{"compound": "RbUO₂(NO₃)₃", "space_group": "R-3c", "method": "r2SCAN with spin–orbit coupling", "valence-band spin splitting Δv [meV]": 0.00, "valence-band spin-splitting constant [eV Å]": 0.00, "conduction-band spin splitting [meV]": 0.00, "SOC-induced spin-splitting parameter α (conduction band) [eV Å]": 0.00}
{"compound": "CaSbO2I", "space_group": "P21/m", "method": "r2SCAN with spin–orbit coupling", "valence-band spin splitting Δv [meV]": 0.00, "valence-band spin-splitting constant [eV Å]": 0.00, "conduction-band spin splitting [meV]": 0.00, "SOC-induced spin-splitting parameter α (conduction band) [eV Å]": 0.00}
{"compound": "C₁₁H₁₃NO₃S", "space_group": "P-1", "method": "r2SCAN with spin–orbit coupling", "valence-band spin splitting Δv [meV]": 0.00, "valence-band spin-splitting constant [eV Å]": 0.00, "conduction-band spin splitting [meV]": 0.00, "SOC-induced spin-splitting parameter α (conduction band) [eV Å]": 0.00}
{"compound": "K3TcO5", "space_group": "P3121", "method": "r2SCAN with spin–orbit coupling", "valence-band spin splitting Δv [meV]": 3, "conduction-band spin splitting [meV]": 2}
{"compound": "CsAt", "space_group": "Pm-3m", "method": "r2SCAN with spin–orbit coupling", "valence-band spin splitting Δv [meV]": 0.00, "valence-band spin-splitting constant [eV Å]": 0.00, "conduction-band spin splitting [meV]": 0.00, "SOC-induced spin-splitting parameter α (conduction band) [eV Å]": 0.00}
{"compound": "AgMgAlF6", "space_group": "P-31c", "method": "r2SCAN with spin–orbit coupling", "valence-band spin splitting Δv [meV]": 0.00, "valence-band spin-splitting constant [eV Å]": 0.00, "conduction-band spin splitting [meV]": 0.00, "SOC-induced spin-splitting parameter α (conduction band) [eV Å]": 0.00}
{"compound": "CeAcN₂I", "space_group": "P2₁/m", "method": "r2SCAN with spin–orbit coupling", "valence-band spin splitting Δv [meV]": 0.00, "valence-band spin-splitting constant [eV Å]": 0.00, "conduction-band spin splitting [meV]": 0.00, "SOC-induced spin-splitting parameter α (conduction band) [eV Å]": 0.00}
{"compound": "Ba₂Zr₇O₁₆", "space_group": "R-3", "method": "r2SCAN with spin–orbit coupling", "valence-band spin splitting Δv [meV]": 0.00, "valence-band spin-splitting constant [eV Å]": 0.00, "conduction-band spin splitting [meV]": 0.00, "SOC-induced spin-splitting parameter α (conduction band) [eV Å]": 0.00}
{"compound": "BaSeF6", "space_group": "R-3m", "method": "r2SCAN with spin–orbit coupling", "valence-band spin splitting Δv [meV]": 0.00, "valence-band spin-splitting constant [eV Å]": 0.00, "conduction-band spin splitting [meV]": 0.00, "SOC-induced spin-splitting parameter α (conduction band) [eV Å]": 0.00}
{"compound": "NaLiIn₂I₄", "space_group": "P2/m", "method": "r2SCAN with spin–orbit coupling", "valence-band spin splitting Δv [meV]": 0.00, "valence-band spin-splitting constant [eV Å]": 0.00, "conduction-band spin splitting [meV]": 0.00, "SOC-induced spin-splitting parameter α (conduction band) [eV Å]": 0.00}
{"compound": "MgScGaO₄", "space_group": "Imma", "method": "r2SCAN with spin–orbit coupling", "valence-band spin splitting Δv [meV]": 0.00, "valence-band spin-splitting constant [eV Å]": 0.00, "conduction-band spin splitting [meV]": 0.00, "SOC-induced spin-splitting parameter α (conduction band) [eV Å]": 0.00}
{"compound": "TlPH₂Se₂", "space_group": "C2/m", "method": "r2SCAN with spin–orbit coupling", "valence-band spin splitting Δv [meV]": 0.00, "valence-band spin-splitting constant [eV Å]": 0.00, "conduction-band spin splitting [meV]": 0.00, "SOC-induced spin-splitting parameter α (conduction band) [eV Å]": 0.00}
{"compound": "C₉H₁₄Cl₆N₂O₄", "space_group": "P2₁", "method": "r2SCAN with spin–orbit coupling", "valence-band spin splitting Δv [meV]": 0.00, "conduction-band spin splitting [meV]": 1}
{"compound": "RbAgCu₂I₄", "space_group": "I222", "method": "r2SCAN with spin–orbit coupling", "valence-band spin splitting Δv [meV]": 6, "valence-band spin-splitting constant [eV Å]": 0.18, "conduction-band spin splitting [meV]": 0.00, "SOC-induced spin-splitting parameter α (conduction band) [eV Å]": 0.05}
{"compound": "KBi₃O₄Br₂", "space_group": "Amm2", "method": "r2SCAN with spin–orbit coupling", "valence-band spin splitting Δv [meV]": 27, "conduction-band spin splitting [meV]": 290, "SOC-induced spin-splitting parameter α (conduction band) [eV Å]": 1.6}
{"compound": "KPH₂Cl₈", "space_group": "P-1", "method": "r2SCAN with spin–orbit coupling", "valence-band spin splitting Δv [meV]": 0.00, "valence-band spin-splitting constant [eV Å]": 0.00, "conduction-band spin splitting [meV]": 0.00, "SOC-induced spin-splitting parameter α (conduction band) [eV Å]": 0.00}
{"compound": "C₈H₂O₃Br₂", "space_group": "P-1", "method": "r2SCAN with spin–orbit coupling", "valence-band spin splitting Δv [meV]": 0.00, "valence-band spin-splitting constant [eV Å]": 0.00, "conduction-band spin splitting [meV]": 0.00, "SOC-induced spin-splitting parameter α (conduction band) [eV Å]": 0.00}
{"compound": "KMgAlBr₆", "space_group": "P-31c", "method": "r2SCAN with spin–orbit coupling", "valence-band spin splitting Δv [meV]": 0.00, "valence-band spin-splitting constant [eV Å]": 0.00, "conduction-band spin splitting [meV]": 0.00, "SOC-induced spin-splitting parameter α (conduction band) [eV Å]": 0.00}
{"compound": "NaGaTeSe", "space_group": "Cc", "method": "r2SCAN with spin–orbit coupling", "valence-band spin splitting Δv [meV]": 17, "valence-band spin-splitting constant [eV Å]": 0.34, "conduction-band spin splitting [meV]": 4, "SOC-induced spin-splitting parameter α (conduction band) [eV Å]": 0.25}
{"compound": "C₁₂H₁₂Br₂CdN₂O₂", "space_group": "P-1", "method": "r2SCAN with spin–orbit coupling", "valence-band spin splitting Δv [meV]": 0.00, "valence-band spin-splitting constant [eV Å]": 0.00, "conduction-band spin splitting [meV]": 0.00, "SOC-induced spin-splitting parameter α (conduction band) [eV Å]": 0.00}
{"compound": "SrPdP₆", "space_group": "C2/m", "method": "r2SCAN with spin–orbit coupling", "valence-band spin splitting Δv [meV]": 0.00, "valence-band spin-splitting constant [eV Å]": 0.00, "conduction-band spin splitting [meV]": 0.00, "SOC-induced spin-splitting parameter α (conduction band) [eV Å]": 0.00}
{"compound": "AgMg2NpO6", "space_group": "R3", "method": "r2SCAN with spin–orbit coupling", "valence-band spin splitting Δv [meV]": 100, "conduction-band spin splitting [meV]": 37}
{"compound": "ZnPtF₆", "space_group": "R-3", "method": "r2SCAN with spin–orbit coupling", "valence-band spin splitting Δv [meV]": 0.00, "valence-band spin-splitting constant [eV Å]": 0.00, "conduction-band spin splitting [meV]": 0.00, "SOC-induced spin-splitting parameter α (conduction band) [eV Å]": 0.00}
{"compound": "Ra₃CaSn₂O₆", "space_group": "P-3m1", "method": "r2SCAN with spin–orbit coupling", "valence-band spin splitting Δv [meV]": 0.00, "valence-band spin-splitting constant [eV Å]": 0.00, "conduction-band spin splitting [meV]": 0.00, "SOC-induced spin-splitting parameter α (conduction band) [eV Å]": 0.00}
{"compound": "NaBa₄Al₂B₈O₁₈Br₃", "space_group": "P4₂nm", "method": "r2SCAN with spin–orbit coupling", "valence-band spin splitting Δv [meV]": 0.00, "conduction-band spin splitting [meV]": 0.00}
{"compound": "Cs₂CaGeBr₆", "space_group": "Fm-3m", "method": "r2SCAN with spin–orbit coupling", "valence-band spin splitting Δv [meV]": 0.00, "valence-band spin-splitting constant [eV Å]": 0.00, "conduction-band spin splitting [meV]": 0.00, "SOC-induced spin-splitting parameter α (conduction band) [eV Å]": 0.00}
{"compound": "Ba₂SrGa₂As₄", "space_group": "C2/m", "method": "r2SCAN with spin–orbit coupling", "valence-band spin splitting Δv [meV]": 0.00, "valence-band spin-splitting constant [eV Å]": 0.00, "conduction-band spin splitting [meV]": 0.00, "SOC-induced spin-splitting parameter α (conduction band) [eV Å]": 0.00}
{"compound": "Ba3ScRhO6", "space_group": "R-3c", "method": "r2SCAN with spin–orbit coupling", "valence-band spin splitting Δv [meV]": 0.00, "valence-band spin-splitting constant [eV Å]": 0.00, "conduction-band spin splitting [meV]": 0.00, "SOC-induced spin-splitting parameter α (conduction band) [eV Å]": 0.00}
{"compound": "MoO₃", "space_group": "Pna2₁", "method": "r2SCAN with spin–orbit coupling", "valence-band spin splitting Δv [meV]": 0.00, "conduction-band spin splitting [meV]": 0.00}
{"compound": "C₃₆H₃₄O₄", "space_group": "P-1", "method": "r2SCAN with spin–orbit coupling", "valence-band spin splitting Δv [meV]": 0.00, "valence-band spin-splitting constant [eV Å]": 0.00, "conduction-band spin splitting [meV]": 0.00, "SOC-induced spin-splitting parameter α (conduction band) [eV Å]": 0.00}
{"compound": "Rb5CuP2", "space_group": "R-3m", "method": "r2SCAN with spin–orbit coupling", "valence-band spin splitting Δv [meV]": 0.00, "valence-band spin-splitting constant [eV Å]": 0.00, "conduction-band spin splitting [meV]": 0.00, "SOC-induced spin-splitting parameter α (conduction band) [eV Å]": 0.00}
{"compound": "LaAg₃F₁₂", "space_group": "R-3c", "method": "r2SCAN with spin–orbit coupling", "valence-band spin splitting Δv [meV]": 0.00, "valence-band spin-splitting constant [eV Å]": 0.00, "conduction-band spin splitting [meV]": 0.00, "SOC-induced spin-splitting parameter α (conduction band) [eV Å]": 0.00}